| Formula | System | Method | Remark | Change in perpendicular dipole moment per cell from the starting surface to the end of the step (positive towards the vacuum, any evolved gas removed) [e Å] |
|---|---|---|---|---|
| Si(100)-(2×1), with one Cl on each dimer atom | etch step (*Si)2(*SiCl)SiCl → the surface without it + SiCl2(g) (SiCl2 leaving, with its neighbour's Cl; doped with P; P in place of a subsurface Si, two bonds from the site), 1.18 nm² cell | r²SCAN+rVV10 | for the first to leave a perfect terrace; for very heavy doping, and the dopant's effect is uncertain by about 0.1 eV | -0.07 |